compound & case & method & remark & length of the hop over the barrier [Å] & largest net move of an atom of the glass in the hop over the barrier [Å] & barrier of that single hop from its shallower side (at coarser settings) [eV] & barrier of that single hop from its deeper side (at coarser settings) [eV] \\
\hline
porous organosilicate glass (SiCOH) with a CH3:Si ratio of 2:3 (Si$_{27}$C$_{18}$O$_{45}$H$_{54}$ model) & one triplet O2 molecule, at one supercell's bottleneck, with a closest O–H contact of 2.69 Å and its centre 2.66 Å from the nearest atom of the empty host & r²SCAN+rVV10 & the glass is a bond-switching model; the search can miss sites where the gas takes an electron or reacts; the top is approximate, as no saddle converged & 4.3 & 0.1 & 0.02 & 0.07 \\